compound, space group, case, measured, method, remark, ΔE_f [eV per atom]
AgInO2, P4mm, -, -, PBE+D3, doubtful: it includes the strain energy of another functional's geometry, -0.56
GaInO3, "R32, rhombohedral", -, -, DFT-PBEsol, -, -1.77
SrPbCrNbO6, F-43m, -, -, DFT-PBE, -, -2.34
TiO2 (titanium dioxide), "P3_121, trigonal", -, "TiO2 (phase not stated): formation enthalpy = -938.7 kJ/mol, or -3.243 eV/atom (298 K)", DFT-PBEsol, -, -2.98
ordered Sn0.4Si0.6C, "P3m1, trigonal", -, -, PW91, doubtful: it includes the strain energy of another functional's geometry, 0.32
TiW2GeSi5, "I4mm, tetragonal", -, -, RPBE, doubtful: it includes the strain energy of another functional's geometry, -0.28
rock-salt cupric oxide, -, -, "CuO (tenorite, C2/c): formation enthalpy = -157.3 kJ/mol, or -0.8152 eV/atom (298 K)", DFT-PBEsol, doubtful, -0.45
ordered Sn0.5Si0.5C, "P-3m1, trigonal", -, -, rev-vdW-DF2, -, 0.84
NbGaS4, "P2/m, monoclinic", -, -, PET-OMAD-S+D3(BJ) (machine-learned potential), -, -0.82
ordered WS0.5Se1.5, "P-3m1, trigonal", "P-3m1-ordered, unlike-pair fraction 5%", -, rev-vdW-DF2, -, -0.65
Mo2WNbS8, "Imm2, orthorhombic", -, -, r2SCAN+D3(BJ), -, -1.10
HfSi4CGe4, "R3m, rhombohedral", -, -, DFT (LDA), -, 0.28